NaCl-type cadmium selenide (-0.75% [001] uniaxial strain) was studied in WC, where its near-Fermi-level density of states (DOS, window half-width ≈ 0.2 eV) equals 0.327 states/eV per atom and its average Fermi velocity equals 4.087 10⁵ m/s.

Within WC, WO3 (P6/mmm) (on the lattice of UO3) is found to have a near-Fermi-level density of states (DOS, window half-width ≈ 0.2 eV) of 0.147 states/eV per atom.

AgCu2 (Cmcm, orthorhombic) (under +4.5% shear between [100] and [010]) was studied in DFT-r2SCAN, where its near-Fermi-level density of states (DOS, window half-width ≈ 0.2 eV) equals 0.289 states/eV per atom, its total energy per atom referenced to zero strain equals 5.142 meV atom⁻¹ and its shear stress equals 2.699 GPa.

Within DFT-r2SCAN, Mn3Ni5 (Cmmm, orthorhombic) (-2% [010] uniaxial strain) is found to have a near-Fermi-level density of states (DOS, window half-width ≈ 0.2 eV) of 0.454 states/eV per atom, an electron spin polarization in an energy window around EF of -27.19 % and a maximum atom-resolved spin moment of 3.624 Bohr magnetons.

Ni2Ru3 (Immm, orthorhombic) was studied in DFT-HSE06, where its near-Fermi-level density of states (DOS, window half-width ≈ 0.2 eV) equals 0.936 states/eV per atom.

Pd3Au2Ga2 (C2/m, monoclinic) (-3% [001] uniaxial strain) was studied in DFT-r2SCAN (remark: doubtful: the cells may differ in a second way, such as a distortion that only some of them made, so their differences needn't come from the stated change), where its near-Fermi-level density of states (DOS, window half-width ≈ 0.2 eV) equals 0.328 states/eV per atom, its total energy per atom referenced to zero strain equals -3.120 meV atom⁻¹ and its stress along the uniaxial loading direction (positive for tension) equals -1.303 GPa.

Within DFT-r2SCAN, VNbCN (C2/m, monoclinic) is found to have a near-Fermi-level density of states (DOS, window half-width ≈ 0.2 eV) of 0.358 states/eV per atom.

Within optB88-vdW, Al4N2AsSb (Pmm2) (+2% biaxial strain in the (100) plane, other dimensions held) is found to have a near-Fermi-level density of states (DOS, window half-width ≈ 0.2 eV) of 0.223 states/eV per atom.